HSE06 on r²SCAN geometries predicts that an In atom (neighbours O at 2.03, 2.06, 2.09 and 2.10 Å; nearest metal Zn at 2.94 Å; 3.07 Å from the defect) at interstitial H (charge +1; as a hydroxyl; nearest metals In at 2.6 Å, In at 2.7 Å, In at 3.0 Å, In at 3.1 Å and In at 3.1 Å) in amorphous In-Zn oxide (In:Zn = 2:1) (remark: such values missed their lab check, which had only other elements; a learned potential made the glass; includes a lasting rearrangement of the glass) has a quadrupole coupling C_Q of ¹¹⁵In of 234 MHz and a field-gradient asymmetry η of 0.89.
r²SCAN with semicore states gives an In atom (bonded to 5 O at 2.06 to 2.21 Å) (the lower in coupling of 2 such) in a-In-Zn-O (cation ratio In:Zn = 5:1) (defect-free, quenched sample 6) (remark: such values missed their lab check, which had only other elements; a learned potential made the glass) a quadrupole coupling C_Q of ¹¹⁵In of -227 MHz.
LAK on r²SCAN geometries predicts that an In atom (with a share of the trapped electrons; neighbours O at 2.18, 2.18, 2.18 and 2.31 Å; nearest metal In at 2.84 Å; 3.67 Å from the defect) at an O vacancy holding one H (charge -1; as H on metal; the missing O was bonded to 1 In, 1 Ga and 1 Zn; nearest metals Zn at 1.9 Å, Ga at 1.9 Å, In at 2.2 Å, Ga at 3.2 Å and In at 3.7 Å) in amorphous multicomponent oxide with In, Ga and Zn cations in a mole ratio of 3:2:1 (remark: such values missed their lab check, which had only other elements; a learned potential made the glass; metals trap two of the electrons, and in HSE06 such forms are almost never as stable as charge +1) has a quadrupole coupling C_Q of ¹¹⁵In of -268 MHz and a field-gradient asymmetry η of 0.30.
LAK on r²SCAN geometries predicts that an In atom (bonded to 5 O; to 6 O without the defect; 2.49 Å from the defect) at an O vacancy (charge 0; the missing O was bonded to 2 In and 1 Ga; nearest metals Ga at 1.5 Å, In at 2.4 Å, In at 2.5 Å, Zn at 2.9 Å and Ga at 2.9 Å) in amorphous multicomponent oxide with In, Ga and Zn cations in a mole ratio of 2:3:1 (remark: such values missed their lab check, which had only other elements; a learned potential made the glass) has a quadrupole coupling C_Q of ¹¹⁵In of 143 MHz.
LAK on r²SCAN geometries gives an In atom (bonded to 5 O; to 6 O without the defect; 2.57 Å from the defect) at an O vacancy holding two H (charge +2; as one H on metal and a hydroxyl; the missing O was bonded to 2 In and 2 Ga; nearest metals Ga at 1.8 Å, Ga at 1.9 Å, In at 2.7 Å, In at 3.2 Å and Ga at 3.5 Å) in amorphous In-Ga oxide (In:Ga = 2:1) (remark: such values missed their lab check, which had only other elements; a learned potential made the glass; includes a lasting rearrangement of the glass) a quadrupole coupling C_Q of ¹¹⁵In of 311 MHz.
HSE06 on r²SCAN geometries predicts that an In atom (bonded to 5 O and 1 H; to 6 O without the defect; 1.85 Å from the defect) at an O vacancy with one H 4.0 Å away (charge -1; as H on metal; the missing O was bonded to 2 In and 2 Zn; the metals nearest to the vacant site are Ga at 1.6 Å, In at 1.6 Å, Zn at 2.1 Å, Ga at 3.2 Å and Zn at 3.4 Å) in amorphous In-Ga-Zn oxide (In:Ga:Zn = 3:1:1) (remark: such values missed their lab check, which had only other elements; a learned potential made the glass; it may ionize in a larger cell; metals trap two of the electrons, and in HSE06 such forms are almost never as stable as charge +1) has a quadrupole coupling C_Q of ¹¹⁵In of -142 MHz.
HSE06 on r²SCAN geometries predicts that an In atom (bonded to 4 O; to 6 O without the defect; 2.71 Å from the defect) at an O vacancy holding one H (charge -1; as H on metal; the missing O was bonded to 4 In; nearest metals In at 1.6 Å, In at 2.0 Å, In at 2.3 Å, In at 2.7 Å and In at 3.8 Å) in amorphous multicomponent oxide with In, Ga and Zn cations in a mole ratio of 4:1:1 (remark: such values missed their lab check, which had only other elements; a learned potential made the glass; it may ionize in a larger cell; metals trap two of the electrons, and in HSE06 such forms are almost never as stable as charge +1) has a quadrupole coupling C_Q of ¹¹⁵In of -176 MHz.
HSE06 on r²SCAN geometries gives an In atom (neighbours O at 2.08, 2.09, 2.17, 2.20, 2.25 and 2.42 Å; nearest metal In at 3.07 Å; 2.6 Å from the defect) at interstitial H (charge +1; as a hydroxyl; nearest metals In at 2.5 Å, In at 2.6 Å, In at 2.7 Å, In at 2.8 Å and In at 2.9 Å) in amorphous-phase In2O3 (remark: such values missed their lab check, which had only other elements; a learned potential made the glass) a quadrupole coupling C_Q of ¹¹⁵In of 282 MHz and a field-gradient asymmetry η of 0.81.